{"formula": "lithium aluminum tungsten oxide (LiAlW2O8)", "sg": "P2", "xc": "PET-OMAD-S (machine-learned potential)", "G_Hill [GPa]": 63.86, "Young's modulus (Voigt–Reuss–Hill average) [GPa]": 166.6, "ν_VRH": 0.304, "polycrystalline P-wave velocity [km s⁻¹]": 5.637, "polycrystalline shear wave velocity [km s⁻¹]": 2.990, "Debye temperature from elastic wave velocities [K]": 457.8}
{"formula": "LaVN2Br2", "sg": "Pmm2", "xc": "GGA-PBEsol", "remark": "doubtful", "density of states within about 0.2 eV of the Fermi energy [states/eV per atom]": 0.159}